DFT results

Formula & Space group & Case & Theory & Remark & Result \\
\hline
W3NbS4Te4 & Pm, monoclinic & As-for-S substitution (site 2 of 4), sublattice concentration 1/8 & r2SCAN+D3(BJ) & - & a-axis lattice constant 5.873 Å; unit-cell edge length b 3.402 Å; unit cell dimension c 13.45 Å; mean dopant-site bond length (CN = 3) 2.559 Å; volumetric strain based on volume per atom 0.536 % \\
Fe9YLa2 & R-3m, rhombohedral & - & r²SCAN & - & a-axis lattice constant 5.216 Å; unit cell dimension c 25.10 Å \\
Cd2Au4Ca & I4/mmm, tetragonal & Pd-for-Au substitution, sublattice concentration 1/16 & r²SCAN & - & a-axis lattice constant 7.138 Å; unit cell dimension c 5.551 Å; mean dopant-site bond length (CN = 11) 2.977 Å; volumetric strain based on volume per atom -0.523 % \\
wurtzite cadmium(II) telluride & - & Cu-for-Cd substitution, sublattice concentration 1/18 & r²SCAN & - & a-axis lattice constant 4.598 Å; unit cell dimension c 7.557 Å; mean dopant-site bond length (CN = 4) 2.604 Å; volumetric strain based on volume per atom -1.941 % \\
Ir2Y5 & C2/c, monoclinic & - & r²SCAN & - & a-axis lattice constant 15.77 Å; unit-cell edge length b 6.544 Å; unit cell dimension c 7.211 Å; ρ 7.450 g/cm^3; mean nearest-neighbor separation 2.791 Å; conventional unit cell angle β 96.75 ° \\
ZnAg2Sr & R-3m, rhombohedral & - & r²SCAN & - & a-axis lattice constant 4.565 Å; unit cell dimension c 16.12 Å; ρ 6.312 g/cm^3; mean nearest-neighbor separation 2.824 Å; separation of the closest pair of atoms 2.690 Å \\
Ti2Hf5C7 & P-1, triclinic & - & r²SCAN & - & a-axis lattice constant 3.226 Å; unit-cell edge length b 7.218 Å; unit cell dimension c 7.891 Å \\
Pb2TlKBr6 & R3, rhombohedral & Sb-for-Pb substitution (site 1 of 2), sublattice concentration 1/6 & r²SCAN & - & a-axis lattice constant 8.005 Å; unit cell dimension c 20.82 Å; mean dopant-site bond length (CN = 6) 2.953 Å; volumetric strain based on volume per atom -0.172 % \\
Rb4CsBr5 & Immm, orthorhombic & - & HSE06 & - & a-axis lattice constant 4.980 Å; unit-cell edge length b 7.069 Å; unit cell dimension c 24.95 Å; ρ 3.305 g/cm^3; mean nearest-neighbor separation 3.488 Å; separation of the closest pair of atoms 3.467 Å \\
SnPtMg & P-62m, hexagonal & - & r²SCAN & - & a-axis lattice constant 7.434 Å; unit cell dimension c 3.594 Å \\
Al8Mo2Nb & C2/m, monoclinic & - & r²SCAN & - & a-axis lattice constant 9.278 Å; unit-cell edge length b 3.681 Å; unit cell dimension c 10.01 Å; ρ 4.962 g/cm^3; mean nearest-neighbor separation 2.650 Å; conventional unit cell angle β 101.4 ° \\
gamma-CuTi-type AgTi & - & Co-for-Ag substitution, sublattice concentration 1/16 & r²SCAN & - & a-axis lattice constant 2.884 Å; unit cell dimension c 8.187 Å; mean dopant-site bond length (CN = 12) 2.908 Å; volumetric strain based on volume per atom -0.649 % \\
BiSb3S6 & P21/m & - & HSE06 & - & a-axis lattice constant 11.50 Å; unit-cell edge length b 3.866 Å; conventional unit cell angle β 101.8 ° \\
FeSi-type RuSi & P213 & Tc substituting for Ru, 1 in 16 & r²SCAN & - & a-axis lattice constant 4.708 Å; mean dopant-site bond length (CN = 13) 2.695 Å; volumetric strain based on volume per atom 0.175 % \\
purple plague (gold dialuminide) & - & Ni-for-Au substitution, sublattice concentration 1/8 & r²SCAN & - & a-axis lattice constant 5.963 Å; mean dopant-site bond length (CN = 8) 2.440 Å; volumetric strain based on volume per atom -2.112 % \\
MgRuIn2 & Cmcm & Ag substituting for Ru, 1 in 6 & r²SCAN & - & a-axis lattice constant 3.379 Å; unit-cell edge length b 10.63 Å; unit cell dimension c 8.834 Å; mean dopant-site bond length (CN = 11) 2.999 Å; volumetric strain based on volume per atom 1.195 % \\
Mg2YAs2 & P-3m1 & - & r²SCAN & - & a-axis lattice constant 4.307 Å; unit cell dimension c 6.918 Å; ρ 4.293 g/cm^3; mean nearest-neighbor separation 2.690 Å; separation of the closest pair of atoms 2.608 Å \\
Fe2Si3 & P-3m1, trigonal & Al-for-Fe substitution, sublattice concentration 1/18 & r²SCAN & - & a-axis lattice constant 3.828 Å; unit cell dimension c 4.653 Å; mean dopant-site bond length (CN = 11) 2.529 Å; volumetric strain based on volume per atom 1.490 % \\
Be2CuGaS4 & I-42m & Si substituting for Ga, 1 in 4 & r²SCAN & - & a-axis lattice constant 5.074 Å; unit cell dimension c 10.25 Å; mean dopant-site bond length (CN = 4) 2.307 Å; volumetric strain based on volume per atom 0.242 % \\
AlGa7Te2Se6 & P3m1, trigonal & In-for-Ga substitution (site 3 of 7), sublattice concentration 1/28 & r2SCAN+D3(BJ) & - & a-axis lattice constant 3.848 Å; unit cell dimension c 32.65 Å; mean dopant-site bond length (CN = 4) 2.610 Å; volumetric strain based on volume per atom 0.596 % \\
PtRu2Nb & P4/mmm, tetragonal & Ta-for-Nb substitution, sublattice concentration 1/8 & r²SCAN & - & a-axis lattice constant 3.919 Å; unit cell dimension c 3.846 Å; mean dopant-site bond length (CN = 12) 2.752 Å; volumetric strain based on volume per atom -0.010 % \\
Ruddlesden-Popper Mn2Sr3O7 & - & Re-for-Mn substitution, sublattice concentration 1/8 & r²SCAN & not the ground state & a-axis lattice constant 3.859 Å; unit cell dimension c 20.00 Å; mean dopant-site bond length (CN = 6) 1.905 Å; volumetric strain based on volume per atom 2.907 % \\
wurtz-stannite CdCu2SiS4 & - & Ga-for-Cd substitution, sublattice concentration 1/4 & r²SCAN & - & a-axis lattice constant 7.678 Å; unit-cell edge length b 6.397 Å; unit cell dimension c 6.208 Å; mean dopant-site bond length (CN = 4) 2.517 Å; volumetric strain based on volume per atom -0.295 % \\
ZnIr2Zr & Fm-3m, cubic & Ru-for-Ir substitution, sublattice concentration 1/16 & r²SCAN & - & a-axis lattice constant 6.299 Å; mean dopant-site bond length (CN = 8) 2.710 Å; volumetric strain based on volume per atom -0.187 % \\